{"compound": "Pd16B3", "space_group": "C2/c", "method": "r²SCAN", "shear modulus of elasticity [GPa]": 44, "elastic modulus [GPa]": 122}
{"compound": "PdZnO3", "space_group": "R-3", "method": "r²SCAN", "shear modulus of elasticity [GPa]": 51, "elastic modulus [GPa]": 140}
{"compound": "CsCl-type HgLi", "method": "r²SCAN", "shear modulus of elasticity [GPa]": 19, "elastic modulus [GPa]": 48}
{"compound": "germanium diarsenide (GeAs2)", "space_group": "Pnnm", "method": "r²SCAN", "shear modulus of elasticity [GPa]": 30, "elastic modulus [GPa]": 79}
{"compound": "HfNb3O6", "space_group": "R-3", "method": "GGA-PBEsol", "shear modulus of elasticity [GPa]": 67, "elastic modulus [GPa]": 174}
{"compound": "Ba2InSb2F", "space_group": "P42/mcm", "method": "r2SCAN+rVV10", "shear modulus of elasticity [GPa]": 18, "elastic modulus [GPa]": 47}
{"compound": "Se8S", "space_group": "C2", "method": "r2SCAN+rVV10", "shear modulus of elasticity [GPa]": 11, "elastic modulus [GPa]": 28}
{"compound": "CrAl3Ac4O12", "space_group": "P4/mmm", "method": "r²SCAN", "shear modulus of elasticity [GPa]": 132, "elastic modulus [GPa]": 325}
{"compound": "AlHgCuTe3", "space_group": "C2221", "method": "r2SCAN+rVV10", "shear modulus of elasticity [GPa]": 21, "elastic modulus [GPa]": 55}
{"compound": "CoMn4Ge3", "space_group": "P-31m", "method": "r²SCAN", "shear modulus of elasticity [GPa]": 58, "elastic modulus [GPa]": 149}
{"compound": "Zr14Mg6Sc10Ba2SiC19", "space_group": "P-3m1", "method": "r²SCAN", "shear modulus of elasticity [GPa]": 56, "elastic modulus [GPa]": 138}
{"compound": "Mn3As4", "space_group": "C2/m", "method": "r²SCAN", "shear modulus of elasticity [GPa]": 36, "elastic modulus [GPa]": 89}